{"formula": "TlTaO3", "sg": "Pm-3m", "xc": "DFT-PBEsol", "Wulff-averaged surface energy [J m-2]": 0.53, "Wulff area fraction of the main facet family [%]": 100, "flatness of the minimum-surface-energy crystal shape": 1, "particle elongation (Gibbs–Wulff construction)": 1, "equilibrium crystal shape (ECS) sphericity Ψ": 0.95, "formation energy ΔEf for a 5 nm crystallite [eV per atom]": -2.167}
{"formula": "Sc2Al2Si3", "sg": "R-3m", "xc": "DFT-r2SCAN", "heat of formation [eV per atom]": -0.4}
{"formula": "TaSeI", "sg": "C2/m", "xc": "vdW-DF-cx", "crystal density [g/cm³]": 8.53, "E_hull (compound itself excluded from the hull) [meV per atom]": 17, "density of states at the Fermi energy [per eV per atom]": 0.52}
{"formula": "CaPd4Al", "sg": "I4/mmm", "xc": "DFT-r2SCAN", "G-modulus [GPa]": 46, "Young's modulus of elasticity [GPa]": 123}
{"formula": "Np4CN3", "sg": "Pm-3m", "xc": "DFT-r2SCAN", "highest magnetic moment on any atom [Bohr magnetons]": 3.10}
{"formula": "Li7Ag32AuF40", "sg": "P4", "case": "(101) surface", "xc": "DFT-r2SCAN", "remark": "perhaps lowered by a distortion", "E_surf [J m-2]": 0.5}
{"formula": "CeCuZn7Co15S32", "sg": "R3m", "xc": "DFT-r2SCAN", "crystal density [g/cm³]": 4.75, "cohesive energy Ec [eV per atom]": 3.96}
{"formula": "Mg9Zn8Mn8O25", "sg": "I4/mmm", "xc": "DFT-r2SCAN", "cell volume per atom [A^3/atom]": 10}
{"formula": "Pb3TiO5", "sg": "Pmc2_1", "xc": "DFT-r2SCAN", "bulk modulus B [GPa]": 34}
{"formula": "Mg2CdTe3", "sg": "Cc", "xc": "r2SCAN+rVV10", "heat of formation [eV per atom]": -0.9}
{"formula": "CrNbO4", "sg": "I41md", "case": "(100) surface", "xc": "DFT-r2SCAN", "E_surf [J m-2]": 0.9}
{"formula": "HgIr2S5", "sg": "C2/m", "xc": "DFT-r2SCAN", "crystal density [g/cm³]": 7.48, "E_hull (compound itself excluded from the hull) [meV per atom]": 52, "cohesive energy Ec [eV per atom]": 4.08}